formula & symmetry & method & result \\
\hline
Pb$_{2}$HgO$_{2}$F$_{2}$ & C2/m & HSE06+D3 & computed least direct gap 3.93 eV; computed band gap with spin-orbit coupling 3.54 eV; density 8.78 g/cm³; energy above competing phases 43 meV/atom \\
TiTaOs$_{2}$ & Fm$\bar{3}$m & r²SCAN+rVV10 & density 16.67 g/cm³; energy above competing phases 32 meV/atom; cohesive energy 8.18 eV/atom; states at Fermi level 0.70 per eV per atom \\